Calculated properties

With r2SCAN meta-GGA, we obtain for a Ga atom (bonded to 4 O; 3.33 Å from the defect) at an O vacancy holding two H (charge +2; as one H on metal and a hydroxyl; the missing O was bonded to 2 In and 1 Ga; nearest metals Ga at 1.9 Å, In at 2.0 Å, In at 2.3 Å, Ga at 3.3 Å and Zn at 3.6 Å) in a-InGaZnO4 (cooling rate 3 K/ps) (remark: not checked against measurements; a learned potential made the glass; without the cell's charged background, about 0.2 eV higher per unit of positive charge; with the core hole its sign may differ) a Ga 1s binding energy shift without final-state effects, relative to the Ga average in the defect-free film of -0.02 eV and a Ga 1s BE shift (initial state only, same atom, defective minus pristine) of -0.08 eV.